monoclinic Mo₂AsP₂ [No. 8] by PET-MAD-S 1.6 (machine-learned potential) -> bulk modulus B0 159 GPa
TiAg2Al9 [P4/mmm], Mg substituting for Ag, 1 in 8 by r²SCAN -> mean density of states in a window of roughly ±0.4 eV centred on EF 0.387 states/eV per atom